According to ωB97X-D3(BJ), gaseous GeCl3(O2CH)⁻ (doublet, anion of: trichloro(formato)germane) has a shortest Ge-Cl distance (center to ligand) of 2.211 Å, a longest Ge-Cl distance (center to ligand) of 2.336 Å, a shortest Ge-O distance (center to ligand) of 1.875 Å, a longest Ge-O distance (center to ligand) of 2.931 Å, a smallest Cl-Ge-Cl angle of 100 degrees and a largest Cl-Ge-Cl angle of 157 degrees.